Computed values

## Ca4IrAu in C2/c
r2SCAN results
reflectance (450 nm): 46 %
reflectance (550 nm): 56 %
reflectance (633 nm): 58 %
reflectance (650 nm): 59 %

## Au3HfPd4 in P4/mmm
r2SCAN results
reflectance (450 nm): 66 %
reflectance (550 nm): 64 %
reflectance (633 nm): 63 %
reflectance (650 nm): 62 %

## AuNV2 in R-3m
r2SCAN results
reflectance (450 nm): 56 %
reflectance (550 nm): 58 %
reflectance (633 nm): 56 %
reflectance (650 nm): 56 %

## La4Cu2Sn5 in C2/m
r2SCAN results
reflectance (450 nm): 50 %
reflectance (550 nm): 54 %
reflectance (633 nm): 53 %
reflectance (650 nm): 53 %

## Mo5Ta3 in Immm
r2SCAN results
reflectance (450 nm): 57 %
reflectance (550 nm): 57 %
reflectance (633 nm): 60 %
reflectance (650 nm): 61 %

## CdCu4Er in F-43m
r2SCAN results
reflectance (450 nm): 54 %
reflectance (550 nm): 66 %
reflectance (633 nm): 68 %
reflectance (650 nm): 67 %

## Ag7Ga2Al2 in Imm2
r2SCAN results
reflectance (450 nm): 63 %
reflectance (550 nm): 62 %
reflectance (633 nm): 63 %
reflectance (650 nm): 64 %

## AsRuTi in P-62m
r2SCAN results
reflectance (450 nm): 52 %
reflectance (550 nm): 56 %
reflectance (633 nm): 55 %
reflectance (650 nm): 55 %

## Co2LaSi in P63/mmc
r2SCAN results
reflectance (450 nm): 47 %
reflectance (550 nm): 51 %
reflectance (633 nm): 57 %
reflectance (650 nm): 56 %

## C2SSe2Y6 in C2/m
r2SCAN results
reflectance (450 nm): 31 %
reflectance (550 nm): 32 %
reflectance (633 nm): 27 %
reflectance (650 nm): 27 %

## AlCu5Y6 in Cmmm
r2SCAN results
reflectance (450 nm): 38 %
reflectance (550 nm): 43 %
reflectance (633 nm): 46 %
reflectance (650 nm): 47 %

## AgIn2Sr2 in C2/m
r2SCAN results
reflectance (450 nm): 48 %
reflectance (550 nm): 59 %
reflectance (633 nm): 56 %
reflectance (650 nm): 57 %

## Ni6Si2P in P-62m
r2SCAN results
reflectance (450 nm): 51 %
reflectance (550 nm): 55 %
reflectance (633 nm): 59 %
reflectance (650 nm): 60 %

## AsGe5Te4 in I4/mmm
r2SCAN+rVV10 results
reflectance (450 nm): 79 %
reflectance (550 nm): 78 %
reflectance (633 nm): 80 %
reflectance (650 nm): 81 %

## Co6Ho7Sn23 in P-3m1
r2SCAN results
reflectance (450 nm): 58 %
reflectance (550 nm): 59 %
reflectance (633 nm): 60 %
reflectance (650 nm): 60 %

## CaPd2Al9 in I41/amd
r2SCAN results
reflectance (450 nm): 67 %
reflectance (550 nm): 68 %
reflectance (633 nm): 70 %
reflectance (650 nm): 70 %

## PrAuIn in P-62m
r2SCAN results
reflectance (450 nm): 52 %
reflectance (550 nm): 51 %
reflectance (633 nm): 56 %
reflectance (650 nm): 56 %

## InMgZr in Amm2
r2SCAN results
reflectance (450 nm): 47 %
reflectance (550 nm): 49 %
reflectance (633 nm): 48 %
reflectance (650 nm): 49 %

## S8ScZr4 in R-3m
r2SCAN results
reflectance (450 nm): 37 %
reflectance (550 nm): 23 %
reflectance (633 nm): 16 %
reflectance (650 nm): 16 %

## Mo6TaV2W3 in Cmmm
r2SCAN results
reflectance (450 nm): 59 %
reflectance (550 nm): 57 %
reflectance (633 nm): 60 %
reflectance (650 nm): 61 %

## Zr2Ag2GeSiAs2 in P-4m2
r2SCAN results
reflectance (450 nm): 46 %
reflectance (550 nm): 48 %
reflectance (633 nm): 49 %
reflectance (650 nm): 49 %

## Mg5Pt6Ge in Cmmm
r2SCAN results
reflectance (450 nm): 55 %
reflectance (550 nm): 53 %
reflectance (633 nm): 60 %
reflectance (650 nm): 61 %

## Ga8Sr3Zn3 in Immm
r2SCAN results
reflectance (450 nm): 64 %
reflectance (550 nm): 64 %
reflectance (633 nm): 61 %
reflectance (650 nm): 62 %

## CuRh2Zr in P4/mmm
r2SCAN results
reflectance (450 nm): 62 %
reflectance (550 nm): 59 %
reflectance (633 nm): 53 %
reflectance (650 nm): 52 %